First-principles data

## bare (111)-oriented rhodium surface, ordered monolayer of the amine C18H39N (R-NH2 → RNH2*, R = octadecyl), coverage 5.36 molecules nm⁻², 1 per surface cell
optB88-vdW on rev-vdW-DF2 geometries results
remark: not checked against measurements; noisy by about 0.05 eV
work function of the uncoated surface: 5.47 eV